DFT results

## TlSbO2 (C2/c)
HSE06 results
computed minimum direct band gap: 2.91 eV

## rhombohedral Hf3TaO4N3 (R3m)
HSE06 results
computed minimum direct band gap: 4.49 eV
ρ: 8.22 g cm⁻³
energy relative to the most stable decomposition products: 276 meV/atom